Simulation summary

We ran r2SCAN+rVV10 on a (110)-oriented surface of In₇GaP₈ (indium gallium phosphide) (F-43m) and found that its semilocal electron affinity is 4.39 eV and its semilocal ionisation energy is 5.41 eV.

When CdLiAsO₄(010) (Cmcm) is calculated with r2SCAN+rVV10 (remark: about 1.7 eV less on a face of like energy), the semilocal electron affinity is 5.44 eV and the semilocal ionisation energy is 8.22 eV.

We ran r2SCAN+rVV10 on the (110) surface of AgGaSeS (Cc) and found that its semilocal electron affinity is 4.52 eV and its semilocal ionisation energy is 5.73 eV.

We ran r2SCAN+rVV10 on Ga₂CaAs₂O₇(11-20) (R32) (remark: about 1.4 eV less on a face of like energy; a learned potential puts a cut that couldn't be used 0.07 J/m² lower) and found that its semilocal electron affinity is 2.34 eV and its semilocal ionisation energy is 6.66 eV.

We ran r2SCAN+rVV10 on Cd₂GeSiAs₄(110) (I-4) and found that its semilocal electron affinity is 4.45 eV and its semilocal ionisation energy is 5.10 eV.

When Bi₂Ge₂Se₅(0001) (P-3m1) is calculated with r2SCAN+rVV10 (remark: the crystal distorts in a learned potential), the semilocal electron affinity is 4.77 eV and the semilocal ionisation energy is 5.20 eV.

We ran r2SCAN+rVV10 on Ga₂SiTe(110) (I-42d) and found that its semilocal electron affinity is 3.88 eV and its semilocal ionisation energy is 4.92 eV.

When orthorhombic GaLaO₃(121) (Pnma) is calculated with r²SCAN, the semilocal electron affinity is 2.33 eV and the semilocal ionisation energy is 6.75 eV.

When the (100) surface of BeCdGe2P4 (I-4) is calculated with r²SCAN, the semilocal electron affinity is 4.05 eV and the semilocal ionisation energy is 5.30 eV.

When a (010)-oriented surface of CdBeS₂ (cadmium beryllium sulfide) (Pna2₁) is calculated with r2SCAN+rVV10, the semilocal electron affinity is 3.44 eV and the semilocal ionisation energy is 6.47 eV.

When Cd₅OS₄(100) (I-4m2) is calculated with r2SCAN+rVV10, the semilocal electron affinity is 5.05 eV and the semilocal ionisation energy is 6.24 eV.

We ran r²SCAN on scheelite-type MoCaO₄(001) (I4₁/a) and found that its semilocal electron affinity is 3.81 eV and its semilocal ionisation energy is 7.79 eV.

We ran r2SCAN+rVV10 on a (110)-oriented surface of CaNb₂O₆ (calcium niobium oxide) (Fm-3m) (remark: about 1.3 eV less on a face of like energy; a learned potential puts a cut that couldn't be used 0.21 J/m² lower; the crystal distorts in a learned potential) and found that its semilocal electron affinity is 5.32 eV and its semilocal ionisation energy is 7.29 eV.

When a (10-1)-oriented surface of Mg₅HgO₆ (magnesium mercury oxide) (C2/m) is calculated with r²SCAN, the semilocal electron affinity is 2.41 eV and the semilocal ionisation energy is 4.56 eV.

When the (001) surface of Sr3WO6 (P21/c) is calculated with r²SCAN (remark: from the mean of two faces 0.8 eV apart; about 0.9 eV more on a face of like energy), the semilocal electron affinity is 1.57 eV and the semilocal ionisation energy is 5.13 eV.

We ran r2SCAN+rVV10 on a (010)-oriented surface of NaBi₅Nb₄O₁₈ (sodium bismuth niobium oxide) (Cm) (remark: from the mean of two faces 2.1 eV apart) and found that its semilocal electron affinity is 2.97 eV and its semilocal ionisation energy is 6.08 eV.